DFT results

monoclinic MgZnI$_{4}$ [P2/m, No. 10], 2D sheet, N = 2 layers by vdW-DF-C09 => conduction band minimum below the vacuum level 4.1 eV
tetragonal Sr$_{2}$HfSnO$_{6}$ (100) surface [I4/m, No. 87], t$_{film}$ = 11.3 Å by r2SCAN+D3(BJ) => conduction band minimum below the vacuum level 3.0 eV
Mg4CdS5 [I-4m2], (100) surface, 4.0 Å film by PW91 => conduction band minimum below the vacuum level 2.9 eV
tetragonal CdZn$_{4}$Se$_{5}$ (100) surface [I-4m2, No. 119], t$_{film}$ = 6.1 Å by DFT (PBEsol) => conduction band minimum below the vacuum level 3.9 eV
orthorhombic CdHgZnTe$_{3}$ (010) surface [Imm2, No. 44], t$_{film}$ = 11.4 Å by HSE06@PBE => conduction band minimum below the vacuum level 3.9 eV
MgZnSe2 [P3m1], (11-20) surface, 10.4 Å film by DFT (PBE) => conduction band minimum below the vacuum level 3.7 eV
In2TeSe [C2/m], sheet, 1 layer by revTPSS => conduction band minimum below the vacuum level 3.7 eV
rhombohedral Bi2Se3 [R-3m], sheet, 1 layer by DFT-LDA => conduction band minimum below the vacuum level 5.1 eV